Simulation summary

At the LAK on r²SCAN geometries level, an In atom (bonded to 6 O; 3.86 Å from the defect) at an O vacancy holding one H (charge -1; as H on metal; the missing O was bonded to 1 In, 1 Ga and 1 Zn; nearest metals Zn at 2.0 Å, In at 2.1 Å, Ga at 2.2 Å, Ga at 2.6 Å and Ga at 2.9 Å) in non-crystalline InGaZnO4 (remark: such values missed their lab check, which had only other elements; a learned potential made the glass; it may ionize in a larger cell; metals trap two of the electrons, and in HSE06 such forms are almost never as stable as charge +1) shows an indium-115 quadrupolar coupling C_Q of 189 MHz.